Calculated properties

* trigonal Sr₂PbMgNb₂O₉ (space group P-3m1): PBE stiffness matrix element C44 70.32 GPa, ω_max(Γ) of the simulation cell 804.9 cm^-1, Poisson's ratio (Voigt–Reuss–Hill average) 0.267, polycrystalline P-wave velocity 6.181 km/s, speed of sound (shear waves, polycrystal) 3.488 km/s, Debye temperature ΘD from the average sound velocity 488.1 K
* monoclinic HfO2 (space group P21/c), (010) surface, 7.7 Å film: PBEsol ionization potential 3.72 eV
* Cd3HgSe2S2 (space group Pm): Stillinger-Weber (force field) modulus of rigidity (Hill average) 31.98 GPa, Hill Young's modulus EH 80.98 GPa, ω_max(Γ) of the simulation cell 363.8 cm^-1, formation energy referenced to the Pm phases of Cd₃HgSe₄ and Cd₃HgS₄ 3.364 meV per atom
* tetragonal RhNiAl₂ (space group P4/mmm), (110) face, t_film = 10.4 Å: optB88-vdW average DOS within approximately ±0.2 eV of the Fermi level 0.464 states/eV per atom